First-principles data

r2SCAN+rVV10 run on HgS [Pmn21] finished: m_e* along a = 0.18 m0, electron effective mass along c = 0.24 m0, effective mass of electrons along the crystallographic b axis = 0.34 m0 [measured: HgS (sphalerite, F-43m): electron mass = 0.045 m_e; HgS (β, F-43m): electron mass = 0.028 m_e]
r2SCAN+rVV10 run on fangite (AsS₄Tl₃) finished: electron effective mass along c = 1.1 m0, m_e* along a = 1.6 m0, effective mass of electrons along the crystallographic b axis = 1.9 m0
r2SCAN run on KNaLaBiO5 [P4/nmm] finished: in-plane electron effective mass m*_ab = 0.47 m0, electron effective mass along c = 0.64 m0
r2SCAN run on monoclinic Ge₂K₆O₇ [P2₁/c] finished: electron mass 19° off the [101] direction = 0.45 m0, electron mass transverse to that direction = 0.47 m0